DFT results

DFT-HSE06 predicts that a Ca_Zr center in monoclinic ZrO₂ [P2₁/c] (charge -1, spin 1/2, about C1 symmetry, nucleus: Zr with 7 O at 2.05 to 2.24 Å, 2.22 Å from the atom with the most spin) (remark: this charge is never the stable one; the isotropic part is numerically unsure by about 3 MHz; the isotropic part lacks core polarization) has an isotropic ⁹¹Zr hyperfine coupling a of 9.85 MHz.
PBEsol on HSE06 geometries predicts that a V_O center in tetragonal ZrSiO₄ [I4₁/amd] (charge +1, spin 1/2, about Cs symmetry, nucleus: Zr with 8 O at 2.11 to 2.29 Å, 3.66 Å from the atom with the most spin) (remark: this charge is never the stable one; the isotropic part is numerically unsure by about 3 MHz; the isotropic part lacks core polarization) has an isotropic ⁹¹Zr hyperfine coupling a of -16.2 MHz.